Simulation summary

AlGaNAs [R3m, rhombohedral], neutral Al vacancy defect, 28-atom cell, μ_i = μ_i(pure element); PET-OMAD-S (machine-learned potential); formation energy 1.2 eV
VNbTaN3 [Amm2, orthorhombic], C atom occupying a N lattice site (next to 2 Ta and 4 V), 16.7% C-doped; LDA (VWN) (remark: doubtful); near-Fermi-level density of states (DOS, window half-width ≈ 0.4 eV) 0.331 states/eV per atom
CdCo2Si [P4/mmm, tetragonal], (110) slab, film 3.9 angstroms in thickness; DFT-PBE; near-Fermi-level density of states (DOS, window half-width ≈ 0.2 eV) 1.956 states/eV per atom
InS [P63/mmc], sheet, 4 layers; PBE0@PBE; calculated smallest valence-to-conduction band gap at the same k-point 2.431 eV; vs observed: bulk InS (β, orthorhombic): smallest direct gap = 2.58 eV